Formula  Space group  System  Functional  Remark  Result
ordered CuInSe1.5S0.5  C2  -  DFT-r2SCAN  -  atomic volume 24 Å^3/atom
C14 MgIr2  -  (10-13)-oriented surface  DFT-r2SCAN  -  surface energy 2.0 J m-2
Li2HgAl2S5  C2  (001)-oriented surface  DFT-r2SCAN  -  surface energy 0.5 J m-2
RaSiN2  Cmce  (010)-oriented surface  band alignment in G0W0 (on r2SCAN's bands)  -  G0W0 ionization potential of the most stable surface 2.58 eV; electron affinity from one-shot GW -1.69 eV
PrNiRhAs2  P4/nmm  (100)-oriented surface  DFT-r2SCAN  -  WF 4.0 eV
InAlAs2  Pna21  -  DFT-HSE06  -  calculated smallest direct gap 1.67 eV; calculated Eg (with SOC) 1.56 eV
Ta3Re2Au2  I4/mmm  (001) surface  DFT-r2SCAN  -  r2SCAN-calculated energy of nondissociative adsorption of H2O -0.30 eV
Rb4MgF6  R-3c  -  r2SCAN+rVV10  -  shear modulus 19 GPa; Young's modulus 48 GPa
TiSn3O8  Immm  -  r2SCANh  -  formation enthalpy -2.2 eV atom⁻¹
TiNbB4  P6/mmm  -  DFT-r2SCAN  -  formation enthalpy -1.0 eV atom⁻¹
BiSc5Te4  Immm  interstitial H  r2SCAN+rVV10  -  single-atom hydrogen binding energy in the host 0.15 eV; volume change on inserting one H atom 5.6 Å³; change in total magnetization of the cell upon insertion of one H atom 1.97 μ_B
Pm8Al3N6  P2/m  -  DFT-r2SCAN  4f moments left out  magnetization M 0.0 μ_B/atom